Crystal	Symmetry	Theory	Remark	Total magnetic moment per atom [μ_B/atom]
Lu2NiOs3 intermetallic	R-3m, No. 166	DFT (PBE)	-	0.00
(SF3)(BF4)	R3m	r2SCAN+D4	-	0.00
Na3SbTe4	P-43m, No. 215	r2SCAN+rVV10	-	0.00
lanthanum iridium silicide LaIrSi	P4/nmm, No. 129	DFT (PBE)	-	0.00
CGe3Ta5	P63/mcm, No. 193	DFT (r2SCAN)	-	0.00
lithium holmium oxide LiHoO2	R-3m, No. 166	DFT (r2SCAN)	4f moments left out	0.00
alpha-C2SiTi3	-	DFT (PBE)	-	0.00
strontium cobalt oxide Sr3Co3O8	P-3m1, No. 164	r2SCAN+U	-	0.50
Ge4P3H7	R3	DFT (r2SCAN)	-	0.00
Sr3Fe3O8	Cm	DFT (r2SCAN)	-	0.29
Be2ScAlTe5	P3m1	r2SCAN+rVV10	-	0.00
strontium manganese nitride SrMnN	P4/nmm, No. 129	DFT (r2SCAN)	-	0.00
AsClTe	P3m1, No. 156	r2SCAN+D4	-	0.00
cesium silver gold telluride CsAg2AuTe2	C2/m, No. 12	DFT (r2SCAN)	-	0.00
CrF5NiO	Pc, No. 7	r2SCAN+U+rVV10	-	0.00
manganese nickel phosphide Mn2NiP	P4/nmm, No. 129	r2SCAN+rVV10	-	0.40
Cl3LuO3Y2	Pmmn, No. 59	r2SCAN+D4	-	0.00
Ba2ZnBi2 intermetallic	Ibam, No. 72	r2SCAN+rVV10	-	0.00
potassium neodymium telluride KNdTe2	Fd-3m, No. 227	DFT (PBE)	4f moments left out	0.00
LuBiO3	P21/m	r2SCANh	-	0.00
lanthanum gallium oxide LaGaO3	Imma, No. 74	DFT (r2SCAN)	-	0.00
ordered Cs0.5Rb0.5SrF3	R3, No. 146	DFT (PBE)	-	0.00
lithium cobalt chloride Li5CoCl8	Immm, No. 71	PBE+U	-	0.14
nickel zirconium sulfide NiZr4S8	P21/m, No. 11	DFT (r2SCAN)	-	0.00
barium manganese sulfide BaMnS3	P63/mmc, No. 194	DFT (PBE)	-	0.00
NO2SrTa	Cc, No. 9	hybrid DFT (HSE06)	-	0.00
Br2Cl2OTe	P1, No. 1	optB86b-vdW	-	0.00
lithium manganese palladium germanide LiMnPdGe	F-43m, No. 216	DFT (r2SCAN)	-	1.03
Na2PtC2	P-3m1	r2SCAN+rVV10	-	0.00
calcium iron titanium oxide Ca2FeTiO6	P21/c, No. 14	r2SCAN+U	-	0.00
SrCo2Ga9 intermetallic	P6/mmm, No. 191	DFT (r2SCAN)	-	0.00
cesium manganese telluride Cs3Mn4Te6	F222, No. 22	DFT (PBE)	-	0.69